Calculated properties

At the r2SCAN level, a pair made of S at the O position and Al at the Si position in α-quartz silicon dioxide (No. 154) (charge +3, C1 symmetry, atom: the defect's S, with 2 O as neighbours) (remark: the structure may be metastable in r2SCAN) shows an O-S-O angle of 98 deg.